{"compound": "I2Te2Th", "space_group": "C2/m, monoclinic", "system": "2D slab, 1 layer", "method": "rVV10", "cleavage energy [J/m²]": 0.29}
{"compound": "Ta2WCN2", "space_group": "Amm2", "system": "(010) surface, 7.3 Å film", "method": "DFT (PBEsol)", "mean distance to the nearest neighbour [Å]": 2.128, "distance between the film's outermost nuclei [Å]": 5.746, "shortest distance between two atoms [Å]": 2.041}
{"compound": "MoSi6W2", "system": "(001)-oriented film, about 10 Å thick ({100} on the underlying tetragonal axes)", "method": "DFT (PBE)", "work function [eV]": 4.90}
{"compound": "Nb2C (niobium hemicarbide)", "space_group": "P-3m1, trigonal", "system": "S-for-C substitution, 16.7% S", "method": "DFT (PBE)", "lattice constant a [Å]": 3.187, "lattice constant c [Å]": 4.988, "mean distance from the doped site to its 6 nearest neighbours [Å]": 2.349, "change in volume per atom [%]": 3.708}